Formula  System  Method  Remark  Equilibrium trap charge state with E_F at E_v of a-HfO₂ [e]  Charge state of lowest formation energy at the conduction band minimum of amorphous HfO₂ [e]
near-interface Ta_Hf in an a-HfO₂/a-SiO₂ stack  0.1 Å from interface 2 in a-HfO₂, coordinated by 7 O  HSE  one site in one model; shallow levels aren't counted; includes a wider rearrangement of the stack  1  -4
an O vacancy with added F near the interface of amorphous HfO2 on amorphous Al2O3  1.9 Å into the amorphous HfO2 from interface 1  HSE  one site in one model; shallow levels aren't counted; a nearby site is lower; a lower state of another sort isn't counted  1  -1